Computed values

crystal	symmetry	case	theory	distance of the one-shot GW band gap from 2.3 eV [eV]
antiperovskite Rb3OBr	-	start: r²SCAN	derived from G₀W₀@r2SCAN	0.07
Rb2NiCl6	Fm-3m	start: r²SCAN	derived from G₀W₀@r2SCAN	0.26
orthorhombic CdMgK2P2	Ibam	start: r²SCAN	derived from G₀W₀@r2SCAN	0.11
In2Se2S	Cc	start: r²SCAN	derived from G₀W₀@r2SCAN	0.10